Formula, Space group, Case, Functional, Remark, Result
Ni2In3, -, "(0001) film, about 10 Å thick, with Au for the outermost In", GGA-PBE, -, D(E) averaged from about 0.2 eV below to about 0.2 eV above EF 0.539 states/eV per atom
CoNi3Si4, -, "(100) surface slab, roughly 8 angstroms thick, using the ordered phase's crystallographic axes, outermost silicon atoms replaced by germanium", GGA-PBE, -, D(E) averaged from about 0.2 eV below to about 0.2 eV above EF 0.441 states/eV per atom
δ-titanium mononitride(001) surface, -, 8.4 Å thick layer, PW91, -, D(E) averaged from about 0.2 eV below to about 0.2 eV above EF 0.524 states/eV per atom
Au3Cd2(001) surface, C2/m, 14.2 Å thick layer, PBE+D3, "doubtful: the k-mesh, or the interpolation on it, may be too coarse", D(E) averaged from about 0.2 eV below to about 0.2 eV above EF 0.259 states/eV per atom
WMoC(001) surface, P21/c, 12.2 Å thick layer, r2SCAN+rVV10, -, D(E) averaged from about 0.2 eV below to about 0.2 eV above EF 0.567 states/eV per atom
AuCuSn2, -, "(010) surface slab, approximately 11 Å in thickness, {0001}-oriented in the parent hexagonal frame, silicon in place of the outermost tin", GGA-PBEsol, -, D(E) averaged from about 0.2 eV below to about 0.2 eV above EF 0.477 states/eV per atom
YbSi, -, "(001) surface slab, ≈8 Å thick, Si → As substitution at the outermost Si sites", GGA-PBEsol, doubtful, D(E) averaged from about 0.2 eV below to about 0.2 eV above EF 0.270 states/eV per atom
iron diantimonide(010) surface, Pnnm, 16.3 Å thick layer, GGA-PBE, -, D(E) averaged from about 0.2 eV below to about 0.2 eV above EF 0.848 states/eV per atom; DOS spin polarization near EF -34.09 %; maximum local spin moment 2.047 Bohr magnetons